crystal & symmetry & theory & result \\
\hline
Tl2TiGe3O9 & P6_3/m, no. 176 & r2SCAN & density of states effective mass for electrons 2.5 m_e; effective density of states in the conduction band at 300 K 9.7e+19 cm⁻³; energy difference between the first and second conduction bands 0.08 eV; valence-band hole effective mass 1.2 m_e; hole DOS effective mass 2.8 m_e; VB effective density of states at 300 K 1.2e+20 cm⁻³ \\
CaCo2Ga3 & Cmcm, no. 63 & r2SCAN & electric field gradient Vzz at Ca -2.17 ×10²¹ V/m²; asymmetry parameter of the electric field gradient at Ca 0.34; size of the Ca NMR quadrupolar coupling CQ 2.14 MHz; highest NQR transition frequency for Ca 0.454 MHz; electric field gradient Vzz at Co -1.13 ×10²¹ V/m²; asymmetry parameter of the electric field gradient at Co 0.36 \\
AgZrVO5 & C2/c, no. 15 & r2SCAN & electric field gradient Vzz at Ag -10.8 ×10²¹ V/m²; asymmetry parameter of the electric field gradient at Ag 0.72; electric field gradient Vzz at Zr -15.0 ×10²¹ V/m²; asymmetry parameter of the electric field gradient at Zr 0.22; size of the Zr NMR quadrupolar coupling CQ 64.0 MHz; highest NQR transition frequency for Zr 19.0 MHz \\
Cs2AuZnO & P2_1/m, no. 11 & r2SCAN+rVV10 & dNN(Zn–O) 1.86 angstrom; dNN(Au–Zn) 2.55 angstrom; dNN(Cs–O) 2.93 angstrom \\
YFe2Ga3 & Cmcm, no. 63 & r2SCAN & Y 4d electron count per atom (filled states) 2.1; yttrium 4d band centre (filled states only, Fermi level at zero) -2.37 eV; Fe 3d electron count per atom (filled states) 6.8; iron 3d band centre (filled states only, Fermi level at zero) -2.44 eV; Ga 4s electron count per atom (filled states) 1.1; gallium 4s band centre (filled states only, Fermi level at zero) -7.12 eV \\
RbGdTeSe & R3m, no. 160 & r2SCAN+rVV10 shifted to the HSE06 gap & RI at 589 nm (polarization ⊥ c) 2.77; refractive index along the c axis at 589 nm 2.49 \\
C6H6N4O4 & Cc, no. 9 & HSE06 & computed minimum direct band gap 2.33 eV; computed band gap in the presence of spin-orbit coupling 2.24 eV \\
Na2RuF6 & P42/mnm & r2SCAN & formation energy per atom -2.53 eV/atom \\